Computed values

| Crystal | Space group | Method | Result |
|---|---|---|---|
| Cu2MnCr3S8 | Pmna | r²SCAN | volume 17.0 Å³/atom |
| monoclinic Tl3Ac2NpS6 | C2/m | HSE06 | calculated least direct gap 2.48 eV |
| tetragonal LaFeAsO | P4/nmm | r²SCAN | electrons per atom (filled shells, La 5d) 1.4; band centre from the valence band top (filled shells, La 5d) -4.19 eV; electrons per atom (filled shells, La 4f) 0.2; band centre from the valence band top (filled shells, La 4f) -3.31 eV; electrons per atom (filled shells, Fe 3d) 6.7; band centre from the valence band top (filled shells, Fe 3d) -2.89 eV |
| orthorhombic Ag3B5O9 | P212121 | r2SCAN shifted to the HSE06 gap | refractive index at long wavelengths 1.85; electronic permittivity 3.42; refractive index at 589 nm 1.88; birefringence at long wavelengths 0.038; birefringence at 589 nm 0.043; Abbe number 31 |
| hexagonal Mn(OH)Br | P63mc | r2SCAN+U+rVV10 | net moment 0.00 μB/atom |
| hexagonal K6CdTe4 | P63mc | r2SCAN+rVV10 | volume 39.3 Å³/atom |
| ScCoIrAl | F-43m | r²SCAN | sizes of spin moments (with spin-orbit coupling, Co) 1.04 μB |
| trigonal TaNbVO6 | P-31c | r2SCAN+U | gap slope with pressure -4.6 meV/GPa; calculated gap slope with log volume 1.01 eV; calculated least direct gap slope with log volume 1.29 eV; log moment slope with log volume 0.37; hydrostatic bulk modulus 220 GPa |